{"formula": "InGaZnO4", "sg": "P2/m", "case": "N on O's site next to a vacancy of O, with its cations ordered, on the O site with 2 Ga + 2 Zn neighbours at a mean 2.03 Å and the O site with 3 In + 1 Zn neighbours at a mean 2.12 Å, net spin 0 μB at charge +3 and 1 μB at charge +2", "xc": "DFT-r2SCAN", "remark": "one charge is never the lowest (negative U); a lower electronic state was found; the pair isn't bound at some charges; an unsure charge correction; one charge would lose its carrier to a band; one vibration describes it poorly; such barriers missed their lab check, and real ones can be far lower", "classical capture barrier from the configuration-coordinate curves (hole capture at charge +2) [eV]": 1.62}